Simulation summary

Task: estimate the r²SCAN ΔSCF result for the Li_Ga-Li_i associate in GaN (charge -1, atom: N with 3 Ga at 1.90 to 1.92 Å and 2 Li at 1.90 to 2.23 Å, 1.9 Å from the defect) (remark: such values missed their lab check).
Answer: binding-energy shift of the N 1s photoemission peak from its position in the defect-free material -1.06 eV, initial-state contribution to the N 1s core-level shift relative to the perfect crystal -1.15 eV and screening contribution to the N 1s binding-energy shift with respect to the pristine crystal 0.09 eV

Task: estimate the RPBE result for MoSi2 [P6_222] (C40-type structure, tensile axis [0001], uniaxial stress state) (remark: treated as a metal, though r2SCAN gives it a small gap; past the first instability in r2SCAN).
Answer: true stress σ at a tensile strain of 30% 33.0 GPa and true stress σ at a tensile strain of 32.5% 32.4 GPa

Task: estimate the r²SCAN+rVV10 result for the band of the rock of CH3 bonded to C (mixed with the rock of CH2 bonded to C and N; the lower in wavenumber of 2 such; 2 modes per cell) at the reacting site after the step Hf(NEtMe)4 → Hf(NEtMe)3* + NEtMe* on bare α-quartz SiO2(0001) with a siloxane-bridged termination (simulation cell of 1.4 nm²) (remark: not checked against measurements; the product may have lower forms).
Answer: IIR per cell (E ⊥ surface) 2.4 km/mol

Q: What does r²SCAN+rVV10 give for an N atom (in C10H24N3W; bonded to 2 C and W) of the adsorbed product of the step O-H* + W(NtBu)2(NMe2)2 → O-W(NtBu)2(NMe2)* + HNMe2 on α-Al2O3 (0001) (hydroxylated, bridging OH: 15.3 nm⁻²) (0.73 nm⁻² coverage) (remark: the product may have lower forms)?
A: The length of the N–C bond is 1.44 Å, the length of the N–W bond is 2.02 Å and the height h above the top non-H atom of the adsorbate-free slab is 2.5 Å.

Task: estimate the transition-state theory on PBEsol result for the Pt monomer at an A step (square microfacet) on Pd(111) (remark: the same calculation in r2SCAN+rVV10 missed its lab check on barriers; the adatom is metastable, as it's lower once it enters or rearranges the surface).
Answer: step-down hop rate per path at 25 °C 0.60 s⁻¹, step-down hop rate per path at 100 °C 190 s⁻¹, step-down hop rate per path at 250 °C 140000 s⁻¹ and step-down hop rate per path at 400 °C 5.2e+06 s⁻¹

Q: What does rev-vdW-DF2 give for AlH3(N(CH3)3) adsorbed on Al-terminated γ-TiAl(110) precovered with 17.5 F per nm² (1.37 nm² cell) (remark: the surface itself rearranges; an adsorbed state may be short-lived; it may split as it lands; the layer has a lower arrangement that the search missed; the search may have missed a lower arrangement of the layer; may include a further rebuilding of the surface)?
A: The minimum Al(ads)-Al(surf) bond distance is 3.17 Å, the d(H_ads–Al_surf), shortest is 1.89 Å, the internal Al-N bond length of the adsorbate is 2.04 Å, the maximum C-N bond length within the adsorbate is 1.49 Å and the maximum Al-H bond length within the adsorbate is 1.68 Å.

Q: What does r²SCAN give for cleavage on the (011) plane of TiSi [Pnma] (FeB-type structure, axes b < c < a, cut between atomic planes 0.62 Å apart, with Si outermost on both sides) (remark: r2SCAN probably overstates the clean faces' magnetism)?
A: The traction at a rigid opening displacement of 0.15 Å is 15.3 GPa, the traction at a rigid opening displacement of 0.3 Å is 25.2 GPa, the traction at a rigid opening displacement of 0.45 Å is 30.9 GPa, the traction at a rigid opening displacement of 0.6 Å is 33.1 GPa, the traction at a rigid opening displacement of 0.65 Å is 33.2 GPa and the traction at a rigid opening displacement of 0.8 Å is 32.2 GPa.

Task: estimate the r²SCAN+rVV10 result for one Xe atom in amorphous-phase GeSe2 (at the bottleneck in one periodic cell, closest contact 3.33 Å between Xe of the gas and Se of the glass, opening centred 2.23 Å from the nearest atom of the undisturbed structure) (remark: not checked against measurements; a learned potential made the glass; what the saddle joins is unconfirmed; counted from a lower form of the glass; the top is approximate, as no saddle converged).
Answer: activation energy of permeability (peak of the lowest-barrier path across the glass, gas-phase reference) 1.66 eV, ETS − E_min for diffusion (TS: highest point of the easiest path through the glass, min: lowest-energy site) 1.81 eV and change in the permeation barrier due to zero-point motion 0.01 eV

Task: estimate the r²SCAN result for a Ga atom (bonded to 4 O; 3.83 Å from the defect) at an O vacancy holding one H (charge +1; as H on metal; the missing O was bonded to 1 In and 2 Ga; nearest metals Ga at 1.9 Å, In at 2.3 Å, Ga at 2.5 Å, Ga at 2.8 Å and Ga at 3.5 Å) in a-In-Ga-O (cation ratio In:Ga = 1:2) (remark: not checked against measurements; a learned potential made the glass; without the cell's charged background, about 0.2 eV higher per unit of positive charge; with the core hole its sign may differ).
Answer: initial-state Ga 1s core-level shift (CLS) from the mean Ga binding energy in the defect-free film 0.04 eV and initial-state gallium 1s core-electron binding energy minus that of the same atom without the defect 0.10 eV

Q: What does HSE06 (relaxed in HSE06) give for one F atom replacing one O atom in a-Ga2O3 (O site originally coordinated by three Ga atoms at 1.84, 1.84 and 1.91 Å) (remark: a learned potential made the glass; not checked against measurements; one site in one model; one of its charges may have a lower form; may include the glass's own relaxation; the ion has left its site, so it's more like an interstitial near a neutral vacancy; includes a lasting rearrangement of the glass)?
A: The (−/+) defect level below the bottom of the conduction band is 0.06 eV.

Task: estimate the RPBE on r²SCAN geometries result for the point defect Os_i in WSi2 [I4/mmm] (remark: not checked against measurements; may not be converged with the cell's size).
Answer: solution energy of Os relative to bulk Os 5.90 eV

Q: What does r²SCAN with semicore states give for an O atom (bonded to 3 Ga at 1.85 to 1.93 Å) (the higher in coupling of 2 such) in amorphous In-Ga oxide (In:Ga = 1:5) (defect-free, quenched sample 8) (remark: such values missed their lab check; a learned potential made the glass)?
A: The NQCC C_Q for ¹⁷O is 6.00 MHz.

Task: estimate the PBEsol ΔSCF on r²SCAN+rVV10 geometries result for an O atom (bonded to Ru, and to In of the surface; one of 2 alike) of intact adsorbed RuO4 on clean InP(110) surface (0.68 nm⁻² coverage) (remark: its lab check passed, but had no case like this; partly dissociated, with a bond stretched by over 18%; at best metastable, as a reacted form is lower; less sure, as electrons probably drifted into a level that the hole pulls down).
Answer: O 1s core-level binding energy (CLBE, from the surface's pre-adsorption vacuum level, aligned to one measured peak) 535.08 eV

Q: What does r²SCAN give for Be at the Σ3 (111)[1-10] symmetric tilt grain boundary in fcc Cu (one solute atom per 0.66 nm²) (remark: only its sign was checked against measurements)?
A: The change in Griffith work of interfacial separation per solute atom (Rice-Wang, negative if embrittling), solute at the energetically preferred site on either fracture surface is 0.02 eV and the work of separation with solute minus that without, per area (solute at the most stable site of either fracture surface) is 0.00 J/m².

Q: What does LAK on r²SCAN geometries give for an O atom (bonded to 3 In and 1 Ga; 2.90 Å from the defect) at an O vacancy holding one H (charge +1; as H on metal; the missing O was bonded to 3 In; nearest metals In at 2.0 Å, In at 2.1 Å, In at 2.3 Å, Zn at 2.8 Å and Ga at 3.3 Å) in amorphous 3:1:1 indium-gallium-zinc oxide (remark: such values missed their lab check; a learned potential made the glass; includes a lasting rearrangement of the glass)?
A: The NQCC C_Q for ¹⁷O is 2.96 MHz.

Task: estimate the PBEsol on HSE06 geometries result for Nb on Hf's site next to interstitial N in monoclinic HfO2 [P21/c] (charge +1, spin 1/2, about C1 symmetry, nucleus: O with 1 Nb at 1.98 Å and 2 Hf at 2.10 to 2.14 Å, 2.9 Å from the atom with the most spin) (remark: this charge is never the stable one; the sign means little, as η is near 1).
Answer: CQ(¹⁷O) -1.86 MHz